Calculated properties

r2SCAN+SOC run on trigonal CsLiZnF6 (P312), applied [11-20]–[1-100] shear of +3% finished: mean density of states in a window of roughly ±0.2 eV centred on E_F = 1.104 states/eV per atom, total energy per atom referenced to zero strain = 0.364 meV/atom, shear stress = 0.255 GPa